Ba2UO10P2 [P-1]; DFT (r2SCAN); phonon free energy at 50 K 77 meV/atom; phonon free energy at 100 K 75 meV/atom; phonon free energy at 200 K 62 meV/atom; phonon free energy at 298 K 43 meV/atom; phonon free energy at 600 K -50 meV/atom; phonon free energy at 1000 K -227 meV/atom
Ba4PdO6 [R-3c], electrons; r2SCAN with spin–orbit coupling; S (900 K, doping 1e+18 cm⁻³) -813 uV/K; S (900 K, doping 1e+19 cm⁻³) -618 uV/K; S (900 K, doping 1e+20 cm⁻³) -419 uV/K; S (900 K, doping 1e+21 cm⁻³) -217 uV/K
NiZrGe [Pnma]; DFT (r2SCAN); phonon free energy at 50 K 34 meV/atom; phonon free energy at 100 K 31 meV/atom; phonon free energy at 200 K 16 meV/atom; phonon free energy at 298 K -11 meV/atom; phonon free energy at 600 K -134 meV/atom; phonon free energy at 1000 K -358 meV/atom
hcp ruthenium [P63/mmc]; DFT (r2SCAN); mean αL (100 K) 3.4 ppm/°C; mean αL (200 K) 5.6 ppm/°C; mean αL (300 K) 6.2 ppm/°C; mean αL (400 K) 6.4 ppm/°C; mean αL (500 K) 6.6 ppm/°C; mean αL (700 K) 6.7 ppm/°C [measured: linear thermal expansion coefficient = 6.4 10⁻⁶/K (hcp)]
CrInScF6 [C2]; r2SCAN+U and HSE06; highest polar LO phonon frequency 570 cm⁻¹
Zn2BaSi2O7 [Cmcm]; DFT (r2SCAN); powder d_eff 0.00 pm/V; largest second-harmonic generation d coefficient for all-parallel polarisations 0.00 pm/V
ZnCu2SiSe3S [Cm]; DFT (r2SCAN); dν/dP of the highest-wavenumber mode 7.6 cm-1/GPa; mode Grüneisen parameter γ of the highest optical phonon 1.26; minimum Grüneisen coefficient of vibrational modes with wavenumbers of at least 50 cm-1 -0.9; bulk modulus 76 GPa
Ca3As2P [P-62m], conduction-band electrons; HSE06 with spin–orbit coupling; maximum S²σ/τ at 300 K 18 ×10¹⁰ W/(m K² s); maximum S²σ/τ at 600 K 50 ×10¹⁰ W/(m K² s); maximum S²σ/τ at 900 K 83 ×10¹⁰ W/(m K² s)
pyrargyrite silver thioantimonite; r2SCAN with spin–orbit coupling (remark: The undoped crystal's own electrons and holes change the coefficient by 10 μV/K or more up to 10¹⁸ per cm³ at 900 K, and the second set's often at heavier doping and lower temperature too. Those values hang on the gap, and on giving electrons and holes the same relaxation time. r2SCAN usually makes a gap too narrow. HSE06 gives these bands a gap of 1.44 eV); undoped Seebeck coefficient at 600 K -15 uV/K; undoped Seebeck coefficient at 900 K 15 uV/K
Ge3Si [P-4m2], absolute temperature 600 K; DFT (r2SCAN); upper cut-off frequency enclosing 50% of the integrated spectral thermal conductivity κ(ω) 60 cm⁻¹; upper cut-off frequency enclosing 90% of the integrated spectral thermal conductivity κ(ω) 126 cm⁻¹
Pt2TlS3 [P-3m1], absolute temperature 600 K; DFT (r2SCAN); lattice heat conductivity 1.1 W/m·K; phonon thermal conductivity of the isotopically pure crystal 1.1 W/m·K; lattice thermal conductivity at a grain size of 100 nm 0.93 W/m·K; lattice thermal diffusivity 0.59 mm²/s; ρc_v 1.81 MJ/(m³ K); heat-capacity-weighted mean anharmonic linewidth relative to frequency (%) 3.9
SnTiO3 [P21/m]; r2SCAN+rVV10 and r2SCAN; wavenumber ν̃ of the most intense IR line 657 cm⁻¹; integrated molar absorption coefficient of the strongest IR band 1477 km/mol; summed IR intensity ΣI_IR 6699 km/mol; highest polar LO phonon frequency 851 cm⁻¹
KZnBr3·2H2O [P21/c]; hybrid DFT (HSE06); high-frequency dielectric constant 2.65; refractive index 1.63; double refraction 0.050; optical reflectivity at photon energies below Eg 0.057; electronic polarizability 17.4 Å³ per formula unit
Au3SrGe [P4/nmm]; DFT (r2SCAN); median phonon energy weighted by contribution to the resistivity at 77 K 3.0 meV
SnSr3Te4 [P4/mmm], conduction-band electrons; r2SCAN with spin–orbit coupling (remark: The undoped crystal's own electrons and holes change the coefficient by 10 μV/K or more up to 10¹⁸ per cm³ at 900 K, and the second set's often at heavier doping and lower temperature too. Those values hang on the gap, and on giving electrons and holes the same relaxation time. r2SCAN usually makes a gap too narrow. HSE06 gives these bands a gap of 1.06 eV); S (600 K, doping 1e+18 cm⁻³) -509 uV/K; S (600 K, doping 1e+19 cm⁻³) -314 uV/K; S (600 K, doping 1e+20 cm⁻³) -155 uV/K; S (600 K, doping 1e+21 cm⁻³) -69 uV/K
SiTeS [P21/c], conduction-band electrons; r2SCAN with spin–orbit coupling; S (600 K, doping 1e+18 cm⁻³) -665 uV/K; S (600 K, doping 1e+19 cm⁻³) -467 uV/K; S (600 K, doping 1e+20 cm⁻³) -270 uV/K; S (600 K, doping 1e+21 cm⁻³) -93 uV/K
ScGaB2O6 [R-3], conduction-band electrons; r2SCAN with spin–orbit coupling; S (600 K, doping 1e+18 cm⁻³) -862 uV/K; S (600 K, doping 1e+19 cm⁻³) -664 uV/K; S (600 K, doping 1e+20 cm⁻³) -466 uV/K; S (600 K, doping 1e+21 cm⁻³) -271 uV/K
Ir3Ca5O12 [P-62m], absolute temperature 600 K; DFT (r2SCAN); median mean free path of heat carriers 11 nm; median phonon group velocity (heat-carrying modes) 3.1 km/s; τ_median of heat-conducting phonons 3.5 ps
VCu3Te2S2 [Cmm2]; r2SCAN with spin–orbit coupling (remark: The undoped crystal's own electrons and holes change the coefficient by 10 μV/K or more up to 10¹⁸ per cm³ at 600 K and up to 10¹⁹ at 900 K, and the second set's often at heavier doping and lower temperature too. Those values hang on the gap, and on giving electrons and holes the same relaxation time. r2SCAN usually makes a gap too narrow); undoped Seebeck coefficient at 600 K 383 uV/K; undoped Seebeck coefficient at 900 K 301 uV/K
Ba4GaSbO8 [Cmmm]; DFT (r2SCAN); phonon free energy at 50 K 51 meV/atom; phonon free energy at 100 K 48 meV/atom; phonon free energy at 200 K 35 meV/atom; phonon free energy at 298 K 12 meV/atom; phonon free energy at 600 K -95 meV/atom; phonon free energy at 1000 K -294 meV/atom
AlCuGeTe4 [I-4], conduction-band electrons; r2SCAN with spin–orbit coupling (remark: The undoped crystal's own electrons and holes change the coefficient by 10 μV/K or more up to 10¹⁸ per cm³ at 300 K, up to 10¹⁹ at 600 K and up to 10²⁰ at 900 K, and the second set's often at heavier doping and lower temperature too. Those values, of which some even have their sign reversed, hang on the gap, and on giving electrons and holes the same relaxation time. r2SCAN usually makes a gap too narrow. HSE06 gives these bands a gap of 0.56 eV); largest ratio of power factor to scattering time at 300 K with a thermopower of at least 100 μV/K in magnitude 2.6 ×10¹⁰ W/(m K² s); largest ratio of power factor to scattering time at 600 K with a thermopower of at least 100 μV/K in magnitude 7.9 ×10¹⁰ W/(m K² s); largest ratio of power factor to scattering time at 900 K with a thermopower of at least 100 μV/K in magnitude 26 ×10¹⁰ W/(m K² s)
SnAgLaTe3 [P21/m]; HSE06 with spin–orbit coupling; undoped Seebeck coefficient at 600 K 336 uV/K; undoped Seebeck coefficient at 900 K 199 uV/K
CoZnSr2O2Se2 [P3m1], absolute temperature 300 K; DFT (r2SCAN); κph ∥ a 6.6 W/m·K; κL,b 6.6 W/m·K; c-axis lattice thermal conductivity 3.1 W/m·K
ZnCu2GeSe2S2 [Fmm2], conduction-band electrons; HSE06 with spin–orbit coupling; S (300 K, doping 1e+18 cm⁻³) -266 uV/K; S (300 K, doping 1e+19 cm⁻³) -110 uV/K; S (300 K, doping 1e+20 cm⁻³) -62 uV/K
cadmium chromium sulfide thiospinel; r2SCAN and HSE06; wavenumber ν̃ of the most intense IR line 312 cm⁻¹; integrated molar absorption coefficient of the strongest IR band 1392 km/mol; summed IR intensity ΣI_IR 1943 km/mol; highest polar LO phonon frequency 384 cm⁻¹
Pd3RuSc4 [P4/mmm]; DFT (r2SCAN); Drude plasma frequency in the a direction 5.0 eV; c-axis plasma frequency 6.2 eV
HfTaP3O12 [R3c]; DFT (r2SCAN) (remark: signs depend on the cell's orientation); SHG tensor component d33 -1.32 pm/V; SHG tensor component d22 0.75 pm/V; SHG tensor component d31 0.45 pm/V
witherite (barium carbonate) [Pnma], mobile holes (h⁺); HSE06 with spin–orbit coupling; maximum S²σ/τ at 300 K 14 ×10¹⁰ W/(m K² s); maximum S²σ/τ at 600 K 21 ×10¹⁰ W/(m K² s); maximum S²σ/τ at 900 K 22 ×10¹⁰ W/(m K² s)
Ca6Se5S [C2/m], conduction-band electrons; r2SCAN with spin–orbit coupling; S (900 K, doping 1e+18 cm⁻³) -638 uV/K; S (900 K, doping 1e+19 cm⁻³) -440 uV/K; S (900 K, doping 1e+20 cm⁻³) -246 uV/K; S (900 K, doping 1e+21 cm⁻³) -84 uV/K
CuLaSrS3 [Pnma]; DFT (r2SCAN); one-dimensional rms displacement of Sr atoms at 298 K 0.095 Å; one-dimensional rms displacement of La atoms at 298 K 0.083 Å; one-dimensional rms displacement of Cu atoms at 298 K 0.112 Å; one-dimensional rms displacement of S atoms at 298 K 0.089 Å
Ca2Rh5B4 [Fmmm]; DFT (r2SCAN); phonon free energy at 50 K 53 meV/atom; phonon free energy at 100 K 51 meV/atom; phonon free energy at 200 K 40 meV/atom; phonon free energy at 298 K 19 meV/atom; phonon free energy at 600 K -82 meV/atom; phonon free energy at 1000 K -272 meV/atom
Yb2Ru2O7 [Fd-3m], at 600 K; DFT (r2SCAN); median mean free path of heat carriers 32 nm; median phonon group velocity (heat-carrying modes) 3.0 km/s; τ_median of heat-conducting phonons 8.0 ps